Simulation summary

WC predicts that Ba3FeRuO8 (R3m) has a net moment of 0.40 μB per atom.
HISS gives Co₃In₂O₈ (C2/m) a net moment of 0.08 μB per atom.